Calculated properties

delafossite copper scandium oxide (No. 166) by r2SCAN meta-GGA -> density 4.59 g/cm³, cohesive energy 5.99 eV/atom